Formula, Space group, System, Method, Remark, Result
D019 Fe3Ga, -, -1.6% biaxial strain in the (10-10) plane, DFT-r2SCAN, -, lowest zone-center optical phonon frequency (negative if imaginary) -102.1 1/cm
BaPt2Zn2, I4/mmm, at 1 GPa, DFT-PBEsol, -, lowest zone-center optical phonon frequency (negative if imaginary) 60.04 1/cm
CdMg2ZnSeTe3, Amm2, -, DFT-PBEsol, -, lowest zone-center optical phonon frequency (negative if imaginary) 26.61 1/cm
VCoGe, P6_3/mmc, "-2.4% biaxial strain in the (0001) plane, other dimensions held", DFT-r2SCAN, -, lowest zone-center optical phonon frequency (negative if imaginary) 26.49 1/cm
Sc2AgCu, Cmcm, -, PET-OMat-S (machine-learned potential), -, lowest zone-center optical phonon frequency (negative if imaginary) 32.81 1/cm
SnSi2Ge2, Cm, at 1 GPa, DFT-r2SCAN, -, lowest zone-center optical phonon frequency (negative if imaginary) 60.29 1/cm
In2Ti2O7, C2/m, -2% biaxial strain in the (001) plane, DFT-r2SCAN, -, lowest zone-center optical phonon frequency (negative if imaginary) 94.97 1/cm
Ca3Al2As4, C2/c, -, PET-MAD-S 1.6 (machine-learned potential), -, lowest zone-center optical phonon frequency (negative if imaginary) 75.82 1/cm
In2GaAlP4, Cm, -, DFT-r2SCAN, -, lowest zone-center optical phonon frequency (negative if imaginary) 65.73 1/cm
CsScS2, P63/mmc, -4.5% uniaxial strain along [1-100], MACE-MPA-0+D3(BJ) (machine-learned potential), -, lowest zone-center optical phonon frequency (negative if imaginary) 51.50 1/cm
Sc3NiCu2, P4/mmm, -, PET-OMat-S (machine-learned potential), -, lowest zone-center optical phonon frequency (negative if imaginary) 90.36 1/cm
Mn2Ge, P6_3/mmc, -0.5% biaxial strain in the (0001) plane, DFT-HSE06, doubtful, lowest zone-center optical phonon frequency (negative if imaginary) 78.49 1/cm
ScHfIr2, P4/mmm, -, DFT-PBEsol, -, lowest zone-center optical phonon frequency (negative if imaginary) 83.28 1/cm; phonon-limited in-plane resistivity ρab at 300 K 20.99 μΩ·cm; phonon resistivity ρph parallel to c at T = 300 K 7.158 μΩ·cm; electron-phonon mass enhancement parameter λ 0.361; mean free path of electrons at 300 K 12.44 nm
cubic Laves phase HfV2, -, -, PET-OMat-S (machine-learned potential), -, lowest zone-center optical phonon frequency (negative if imaginary) 61.33 1/cm
C15 LaRu2, Fd-3m, -, DFT-PBEsol, -, lowest zone-center optical phonon frequency (negative if imaginary) -53.07 1/cm
Y2Ag3, I4/mmm, -, DFT-r2SCAN, -, lowest zone-center optical phonon frequency (negative if imaginary) 77.74 1/cm; phonon-limited in-plane resistivity ρab at 300 K 23.94 μΩ·cm; phonon resistivity ρph parallel to c at T = 300 K 26.32 μΩ·cm; electron-phonon mass enhancement parameter λ 0.392; mean free path of electrons at 300 K 6.745 nm